| Formula | Space group | System | Method | Frequency below which heat is carried in 100 nm grains (50%) [cm-1] | Frequency below which heat is carried in 100 nm grains (90%) [cm-1] |
|---|---|---|---|---|---|
| ferrous sulfite | R$\bar{3}$ | evaluated at temperature T = 300 K | r2SCAN+U | 55 | 163 |